Calculated properties

We ran PBEsol on As_Si (site 4 of 4) in ordered W₀.₇₅Mo₀.₂₅Si₂ [P2/m, no. 10] (site fraction 1/16) (remark: doubtful: it includes the strain energy of another functional's geometry) and found that its energy of substitution is 1.3 eV.

When Cu substituting for Zn in Cd2ZnTe3 [I-4m2] (1 in 5) is calculated with PBEsol, the unit cell dimension a is 4.466 Å, the c lattice constant is 19.09 Å, the ⟨dNN⟩ (dopant site, 4-fold coordination) is 2.571 Å and the volumetric strain based on volume per atom is -1.078 %.

We ran PBE on the (100) surface of Si3CGe2 [Imm2] (3.6 Å film) (remark: doubtful: it includes the strain energy of another functional's geometry) and found that its surface energy σ is 0.8 J m⁻².

We ran r2SCAN on ThCr2Si2-type BaRh₂As₂ and found that its mean atomic volume is 21 Å³/atom.

When a (100)-oriented RbAuI₃ surface [C2/m, no. 12] (5.9 Å thick layer) is calculated with r2SCAN, the IP is 5.2 eV.

When TiNbC₂ [P4/mmm, no. 123] is calculated with MACE-MPA-0 (machine-learned potential), the modulus of rigidity (Hill average) is 196.8 GPa, the aggregate Young's modulus Y (VRH) is 483.1 GPa, the mixing energy relative to TiC and NbC in the Fm3̄m structure is -25.94 meV per atom, the Poisson's ratio νH in the Hill approximation is 0.227, the longitudinal acoustic velocity (polycrystalline average) is 9.383 km s⁻¹ and the vt (polycrystal) is 5.575 km s⁻¹.

We ran SevenNet-0 (machine-learned potential) on LaGdY10 [Cm] and found that its bulk modulus B0 is 36 GPa.

We ran r2SCAN on RuCuAl₄ [R3̄m, no. 166] and found that its near-Fermi-level density of states (DOS, window half-width ≈ 0.2 eV) is 0.356 states/eV per atom.

We ran PBEsol on Hᵢ⁰ in MgCdZnO₃ [Imm2, no. 44] (30-atom cell, μi = μi(pure element)) and found that its formation energy is 0.3 eV.

When a (112̄0)-oriented CaAl₂Si₂ surface [P3̄m1, no. 164] (8.3 Å thick layer) is calculated with PET-MAD-S 1.6 (machine-learned potential), the surface energy σ is 1.0 J m⁻².

When a (112̄0)-oriented GaAlNP surface [P3m1, no. 156] (7.0 Å thick layer) is calculated with PET-MAD-S 1.6 (machine-learned potential), the surface energy σ is 0.5 J m⁻².

We ran r2SCAN on Co_Ni in TiNiSi₂ [Pmmm, no. 47] (site fraction 1/8) and found that its energy of substitution is 0.3 eV.

We ran PBEsol on SnGeSeTe [R3m] (remark: without LO-TO splitting) and found that its top zone-centre optical mode is 165 cm-1.

We ran PET-OMat-S (machine-learned potential) on a (001)-oriented rock-salt YN surface [Fm3̄m, no. 225] (9.7 Å thick layer) and found that its surface energy σ is 1.0 J m⁻².

When the (100) surface of beta-Sn [I41/amd] (17.5 Å film) is calculated with PBEsol, the surface energy σ is 0.6 J m⁻². When Sn (I41/amd) is measured, the mean surface energy is 0.685 J/m² (in Sn vapour, wire stretching).

We ran RPBE on Ni_Mg in MgIrAl₂ [Fm3̄m, no. 225] (site fraction 1/8) and found that its near-Fermi-level density of states (DOS, window half-width ≈ 0.4 eV) is 0.313 states/eV per atom.